Simulation summary

When an O vacancy with added H near the interface of amorphous La2O3 on amorphous SiO2 (6.0 Å into the amorphous SiO2 from interface 1) is calculated with DFT-HSE06 (remark: one site in one model; the passivant doesn't stay bonded at the defect; includes a wider rearrangement of the stack; its depth differs with its charge; this method missed its lab check), the E_t − E_v (+3/+1), a-La2O3 is 1.74 eV.
We ran DFT-HSE06 on an O vacancy near the interface of amorphous La2O3 on amorphous HfO2 (5.8 Å into the amorphous La2O3 from interface 2, at a site bonded to 4 La) (remark: one site in one model; includes a wider rearrangement of the stack; not converged with the cell's size; a lower structure may be missing; this method missed its lab check) and found that its E_t − E_v (+2/+1), a-La2O3 is 3.34 eV, its E_CBM(a-La2O3) − ε(+2/+1) is 1.39 eV, its E_t − E_v (+2/+1), a-HfO2 is 4.05 eV and its E_CBM(a-HfO2) − ε(+2/+1) is 1.51 eV.